DFT results

When Al4BAs5 (R3m) is calculated with SevenNet-0 (machine-learned potential), the bulk modulus is 69 GPa.

We ran r2SCAN on WV2Si6 (C222) and found that its bulk modulus is 204 GPa.